{"formula": "geikielite (MgTiO3)", "sg": "R-3", "case": "Te substituting for Ti, 1 in 8", "xc": "HSE06", "unit cell dimension a [Å]": 5.110, "c [Å]": 13.84, "average distance from the impurity site to the 6 nearest atoms [Å]": 2.122, "relative change in volume per atom [%]": 2.474}